Calculated properties

AlN(0001) with 3/4 ML of F (1 ML = one per top-layer Al atom), surface F atom (bonded to Al; 0.1 Å below the adsorbate-free surface's top heavy atom; one of 3 alike) beside reacted HBr (split into Br (on Al) and H (on F)), at a coverage of 1.00/nm² | HSE06 ΔSCF on r2SCAN+rVV10 geometries (remark: its lab check passed, but had no case like this; the slab has an unscreened polarization field; the slab's own field lowers the top's lines by roughly 0.55 eV against the substrate's; other products may be lower) | binding energy E_b of the fluorine 1s level with respect to the vacuum level of the surface without adsorbates (calibrated to one measured line) 690.41 eV
fluorinated (001)-oriented m-HfO2 slab with 7.6 bridge-bonded F atoms per nm², F atom (bonded to Si, and to Hf of the surface; one of 2 alike) of intact adsorbed SiF4, at a coverage of 0.95/nm² | PBEsol ΔSCF on r2SCAN+rVV10 geometries (remark: its lab check passed, but had no case like this; one of several forms of this termination; the surface is metastable, as it has a lower form; at best metastable, as a reacted form is lower) | binding energy E_b of the fluorine 1s level with respect to the vacuum level of the surface without adsorbates (calibrated to one measured line) 691.39 eV
amorphous Al2O3 with 7.2 F atoms/nm², F atom (bonded to C; one of 2 alike) of intact adsorbed CF2, at a coverage of 0.90/nm² | PBEsol ΔSCF on r2SCAN+rVV10 geometries (remark: its lab check passed, but had no case like this; one small patch, and a learned potential made the glass; the surface is metastable, as it has a lower form; at best metastable, as a reacted form is lower; less sure, as electrons probably drifted into a level that the hole pulls down) | binding energy E_b of the fluorine 1s level with respect to the vacuum level of the surface without adsorbates (calibrated to one measured line) 695.84 eV
bare CoSi2(111) slab whose topmost trilayer is Si–Co–Si, F atom (bonded to Mo; 3.7 Å above the adsorbate-free surface's top heavy atom; one of 2 alike) of intact adsorbed MoF6, at a coverage of 0.91/nm² | PBEsol ΔSCF on r2SCAN+rVV10 geometries (remark: its lab check passed, but had no case like this; partly dissociated, with a bond stretched by over 18%; at best metastable, as a reacted form is lower) | F 1s BE (vs. E_F, one-point calibration to experiment) 683.76 eV
monoclinic ZrO2(-111) hydroxylated to 4.5 bridged OH groups/nm², F atom (bonded to N; one of 3 alike) of intact adsorbed NF3, at a coverage of 0.75/nm² | r2SCAN ΔSCF on r2SCAN+rVV10 geometries (remark: its lab check passed, but had no case like this; at best metastable, as a reacted form is lower; less sure, as electrons probably drifted into a level that the hole pulls down) | binding energy E_b of the fluorine 1s level with respect to the vacuum level of the surface without adsorbates (calibrated to one measured line) 693.26 eV
wurtzite ZnO(10-10) face after fluorination to 11.9 F atoms per nm², surface F atom (bonded to Zn, and to Al of the adsorbate; 0.1 Å below the adsorbate-free surface's top heavy atom) beside reacted AlMe2Cl (split into C2H6Al (on F, O and Zn) and Cl (on Zn)), at a coverage of 0.75/nm² | PBEsol ΔSCF on r2SCAN+rVV10 geometries (remark: its lab check passed, but had no case like this; the surface is metastable, as it has a lower form; other products may be lower) | binding energy E_b of the fluorine 1s level with respect to the vacuum level of the surface without adsorbates (calibrated to one measured line) 691.80 eV
bare Co(0001), F atom (bonded to W, and to 2 Co of the surface) of intact adsorbed WF6, coverage 1.19 per nm² | r2SCAN ΔSCF on r2SCAN+rVV10 geometries (remark: its lab check passed, but had no case like this; partly dissociated, with a bond stretched by over 18%) | F 1s BE (vs. E_F, one-point calibration to experiment) 683.73 eV
fluorinated bixbyite In2O3(111), with 3.4 bridging F per nm², F atom (in C5HF6O2; bonded to C; one of 6 alike) of reacted hexafluoroacetylacetone (enol) (split into C5HF6O2 (on In) and H (on O)), coverage 0.56 per nm² | r2SCAN ΔSCF on r2SCAN+rVV10 geometries (remark: its lab check passed, but had no case like this; other products may be lower) | binding energy E_b of the fluorine 1s level with respect to the vacuum level of the surface without adsorbates (calibrated to one measured line) 693.61 eV
adsorbate-free Ta (110) facet, F atom (in F4W; bonded to W, and to Ta of the surface; one of 3 alike) of reacted WF6 (split into F4W (on Ta) and 2 × F (on Ta)), at a coverage of 0.81/nm² | PBEsol ΔSCF on r2SCAN+rVV10 geometries (remark: its lab check passed, but had no case like this; other products may be lower) | F 1s BE (vs. E_F, one-point calibration to experiment) 685.38 eV